Simulation summary

TaRh₂Ni (space group P4/mmm); WC; DOS within ~0.4 eV of E_F 0.674 states/eV per atom
HfZr₄NbN₆ (space group P3m1), neutral vacant zirconium site (site 3 of 4), 36-atom cell; HSEsol; DOS within ~0.4 eV of E_F 0.225 states/eV per atom